DFT results

Crystal & Symmetry & Theory & Result \\
\hline
Zr$_6$PdZn$_5$ & Immm & r2SCAN & ħω_p 1.89 eV; RMS Fermi velocity 2.10 ×10⁵ m/s; product of electrical resistivity ρ and carrier mean free path λ 31.7 ×10⁻¹⁶ Ω m²; minimum unscreened plasma frequency 1.42 eV; maximum Drude plasma frequency 2.24 eV; product of bulk resistivity and mean free path (ρ$_{0λ}$) along the optimal axis 23.3 ×10⁻¹⁶ Ω m² \\
SrCu6As4 & I4/mmm & r2SCAN & R(450 nm) 37 %; R(550 nm) 34 %; R(633 nm) 43 %; R(650 nm) 43 % \\
C$_{22}$H$_{12}$S$_4$ & C2/c & r²SCAN+rVV10 & 2p orbital population per C atom (occupied states) 3.1; 1s orbital population per H atom (occupied states) 0.7; occupied H 1s band center relative to the valence band maximum -6.64 eV; 3p orbital population per S atom (occupied states) 3.9; occupied S 3p band center relative to the valence band maximum -4.23 eV \\
C$_{15}$H$_{15}$ClCuN$_3$ & Cmc2$_1$ & r²SCAN+rVV10 shifted to the HSE06 gap & absorption threshold for vertical transitions at α = 1 μm⁻¹ 3.32 eV; calculated optical absorption onset relative to E$_g$ 0.00 eV; absorption threshold for vertical transitions at α = 10 μm⁻¹ 3.37 eV; direct absorption coefficient at 589 nm 0.00 per μm; theoretical maximum power conversion efficiency of a 0.5 μm thick solar cell from direct absorption 2.1 % \\
SrCa3Al8 & R3m & r2SCAN & density of states at the Fermi level 0.43 per eV per atom \\
Rb$_2$AmBr$_6$ & C2/m & r²SCAN+rVV10 & CBM effective mass 3.10 m₀ \\
K$_6$CuSi$_2$O$_8$ & P-1 & HSE06 & calculated electronic band gap 3.8 eV \\
Ba$_2$BiNpO$_6$ & C2/m & r²SCAN shifted to the HSE06 gap & absorption threshold for vertical transitions at α = 1 μm⁻¹ 3.24 eV; calculated optical absorption onset relative to E$_g$ 0.33 eV; absorption threshold for vertical transitions at α = 10 μm⁻¹ 4.29 eV; direct absorption coefficient at 589 nm 0.00 per μm; theoretical maximum power conversion efficiency of a 0.5 μm thick solar cell from direct absorption 2.4 % \\
Pd$_8$SnAs$_2$ & C2/m & r2SCAN & Im ε$_{inter}$ at ħω = 3 eV 10; Im ε$_{inter}$ at ħω = 5 eV 6.5 \\
SrY4Au5 & P4/mmm & r2SCAN & principal EFG component V$_{zz}$ at the Sr site -4.66 ×10²¹ V/m²; EFG asymmetry parameter η at the Sr site 0.00; size of the Sr NMR quadrupolar coupling C$_Q$ 34.4 MHz; maximum strontium nuclear quadrupole resonance (NQR) frequency 5.73 MHz \\
MgAgZnGa$_2$ & Cmcm & r2SCAN & C44 32.4 GPa; C55 12.0 GPa; C66 19.2 GPa \\
Hg2SBrCl & C2/m & r²SCAN+rVV10 & electron DOS mass m$_{de}$ 0.31 m₀; conduction band effective density of states N$_c$ at room temperature 4.3e+18 cm⁻³; E$_{CB2}$ − E$_{CB1}$ 0.74 eV; hole effective mass 1.3 m₀; valence band DOS mass 3.1 m₀; effective density of states for holes at room temperature 1.4e+20 cm⁻³ \\